## hexagonal Mn₂Co₃As in P6₃/mmc, no. 194
DFT (r2SCAN) results
volume: 12.9 Å3/atom

## monoclinic NaAg₂CuHf₂O₆ in C2/m, no. 12
DFT (r2SCAN) results
incompressibility: 107 GPa